Task: estimate the BLYP result for the Fe-Co-Ni compound Fe2CoNi (P4/mmm).
Answer: net spin moment 1.91 μB/atom

Q: What does DFT (PBEsol) give for an Al substitutional on Si (AlSi) (site 1 of 3) in moissanite-6H (SiC) (1-in-24 replacement)?
A: The unit-cell edge length a is 3.088 Å, the c-axis lattice parameter is 15.20 Å, the mean dopant-site bond length (CN = 4) is 1.979 Å and the volume change per atom is 0.668 %.

Q: What does DFT-LDA give for a neutral P vacancy defect (VP) (next to 3 Mo, 1 Ta and 2 W) in tantalum tungsten molybdenum phosphide TaWMo2P4 (Cm) (24-atom simulation cell, with respect to the elemental phases) (remark: doubtful: it includes the strain energy of another functional's geometry)?
A: The formation energy is 3.97 eV.

Task: estimate the DFT (PBE) result for Al5Ga3P7Sb (Cm).
Answer: ρ_calc 3.237 g/cc, average nearest-neighbor distance ⟨dNN⟩ 2.398 Å, unit-cell edge length a 26.86 Å, b lattice parameter 3.947 Å, c-axis lattice parameter 6.828 Å and conventional unit cell angle β 104.7 degrees

Task: estimate the DFT (PBEsol) result for a N substitutional on O (NO) (site 1 of 4) in ordered Sn0.5Si0.5O2 (P21) (1-in-16 replacement).
Answer: ΔE_sub 4.83 eV

Q: What does PET-MAD-S 1.6 (machine-learned potential) give for the (010) surface of InGaAlAs3 (Imm2) (8.3 Å film)?
A: The surface formation energy is 0.67 J/m².

Task: estimate the PET-OMat-S (machine-learned potential) result for a Si substitutional on Ga (SiGa) in gallium phosphide GaP (1-in-16 replacement).
Answer: ΔE_sub 0.68 eV

Task: estimate the WC result for the (010) facet of VWGe2Si2 (Cmmm) (8.0 Å slab).
Answer: WF 4.44 eV